DFT results

crystal & space group & functional & result \\
\hline
GaSc2N3 & Pmmm, orthorhombic & HSE & theoretical smallest valence-to-conduction band gap at the same k-point 1.693 eV \\
Cu2CdGeS2Se2 & Fmm2 & SG4 & formation energy per atom -0.3 eV per atom \\